DFT results

| Compound | System | Functional | Remark | ¹⁷O NMR quadrupolar coupling parameter C_Q [MHz] |
|---|---|---|---|---|
| low-density non-crystalline InGaZnO4 (mass density 5.24 g/cm³) | O atom (bonded to 1 In and 2 Ga; 3.54 Å from the defect) at an O vacancy holding one H (charge +1; as H on metal; the missing O was bonded to 2 In, 1 Ga and 1 Zn; nearest metals Ga at 1.8 Å, Zn at 2.0 Å, In at 2.5 Å, In at 3.1 Å and In at 3.7 Å) | LAK on r2SCAN geometries | such values missed their lab check; a learned potential made the glass | 5.13 |